Computed values

[PBEsol+DMFT] ordered MnCl0.5I2.5 (No. 38): max. long-lived d moment (PM state) = 4.332 μ_B, maximum short-time (τ = 0) d-shell moment = 4.421 μ_B
[vdW-DF3-opt2] Zr2Ge3SiN8 (No. 44), V_N^{0} (next to 3 Ge), 28 atoms per supercell, pure elements as reference (remark: doubtful: it includes the strain energy of another functional's geometry): energy of formation = 1.22 eV
[r2SCAN] 4H-GeC (P63mc), neutral Cu interstitial, 32-atom cell, Ge-rich: energy of formation = 6.12 eV
[MACE-MPA-0 (machine-learned potential)] Sc4PdAu2Ga (R-3m), neutral Pd-on-Au antisite, 32-atom cell, from the pure elements: energy of formation = -0.17 eV